r²SCAN gives a Si vacancy with added 4 H near the interface of pseudomorphic Si0.75Ge0.25 on Si(001) (3.4 Å into the Si0.75Ge0.25 from interface 1) (remark: one site in one model; not checked against measurements) a binding energy (positive if bound) relative to 4 separate atoms of interstitial H 8.3 Å into the Si0.75Ge0.25 (Fermi level at mid-gap of Si0.75Ge0.25) of 8.39 eV and a binding energy (positive if bound) relative to 4 separate atoms of interstitial H 8.3 Å into the Si0.75Ge0.25 (Fermi level at the CBM of Si0.75Ge0.25) of 6.68 eV.